Calculations on orthorhombic LiAu2PS4 (space group I222, #23) with r²SCAN+D4 yield a calculated band gap of 0.85 eV. With r²SCAN, we obtain for tetragonal VBeAl2 (space group I4/mmm, #139) a largest atomic moment of 0.92 μB, a magnetisation of 0.21 T, a size of the spin polarisation at Fermi level of 77 % and a lead of parallel spins over the best other order of 24.7 meV per magnetic atom. Calculations on orthorhombic NaRaAu (space group Cmcm, #63) with PBEsol with the coupling to phonons yield a Sommerfeld coefficient γ of 5.91 mJ/(mol K²). With r²SCAN with the coupling to phonons, we obtain for cubic Nb12AlSiSb2 (space group Fm-3, #202) a Sommerfeld coefficient γ in r2SCAN of 98.56 mJ/(mol K²). With r²SCAN+rVV10, we obtain for AgHg2TaF6 (space group P-31m) a magnetic moment of 0.00 μB/atom. With linear response in r²SCAN, we obtain for tetragonal BaPdSi3 (space group I4mm, #107) an electron-phonon coupling λ of 0.61. Calculations on CsAuO2 (space group Cmcm) with HSE06 yield an electronic permittivity of 3.17, a lowest optical vibration at Γ of 41 cm⁻¹ and a highest vibration at Γ, with the longitudinal shift of 681 cm⁻¹. Calculations on tetragonal Sr4Sb2O (space group I4mm, #107) with r²SCAN, of the electrons alone, at long wavelengths yield a birefringence of 0.089 and a refractive index of 2.679. Calculations on cubic AlP2 (space group Pa-3, #205) with linear response in PBEsol yield an electron-phonon coupling λ of 0.55. Calculations on Sr2PdTiO6 (space group P-62c) with r²SCAN yield a magnetic moment of 0.00 μB/atom. Calculations on tetragonal ZnBeI4 (space group I-4, #82) with HSE06 yield a calculated least direct gap of 4.34 eV. With r²SCAN, we obtain for orthorhombic CoVO4 (space group Cmmm, #65) (remark: the magnetic order is undecided) a size of the spin polarisation at Fermi level of 27 %. Calculations on LaRu2P2 (space group I4/mmm) with optB86b-vdW yield a magnetic moment of 0.00 μB/atom. With r²SCAN, we obtain for tetragonal AlGe4Si5 (space group I-4, #82) (NM calculation) a density of 3.51 g/cm³, a cohesive energy of 4.18 eV/atom and a states at Fermi level of 0.275 per eV per atom. Calculations on orthorhombic RbN3 (space group Cmcm, #63) with an optimally tuned hybrid (PBE-based, with a spin-orbit correction) yield a calculated excess of the least direct gap over the band gap, by the optimally tuned hybrid of 0.02 eV. Calculations on rhombohedral Bi2ZrB2O8 (space group R-3m, #166) with r²SCAN yield an electronic permittivity of 5.91. As measured, SiO2 (P42/mnm) has a bulk modulus of 313 GPa (stishovite, isothermal, fitted with K' = 1.7). Calculations on stishovite (SiO2) (space group P42/mnm) with r²SCAN yield a bulk modulus of 310 GPa. With HSE06, we obtain for trigonal Li3ScF6 (space group P321, #150) a calculated band gap of 9.25 eV. With r²SCAN, we obtain for orthorhombic ZrGeTe4 (space group Cmc2_1, #36) a formation energy of -0.60 eV/atom. With r²SCAN+rVV10, we obtain for monoclinic Zn(IO3)(OH) (space group Cc, #9) a formation energy of -0.85 eV/atom. Calculations on RbAuH2 (space group P63/mmc) with an optimally tuned hybrid (PBE-based, with a spin-orbit correction) yield a calculated excess of the least direct gap over the band gap, by the optimally tuned hybrid of 0.00 eV. With r²SCAN, we obtain for trigonal Li2GeTe2 (space group P-3m1, #164) an electronic permittivity of 13.64. Experiment gives BiOI (tetragonal, P4/nmm) a density of 7.922 g/cm³ (298 K). With r²SCAN+D4, we obtain for monoclinic BiOI (space group C2/m, #12) a density of 7.12 g/cm³ and an energy above competing phases of 108 meV/atom. With r²SCAN+rVV10, we obtain for tetragonal K2ZnSn2Se6 (space group P4/ncc, #130) a magnetic moment of 0.00 μB/atom.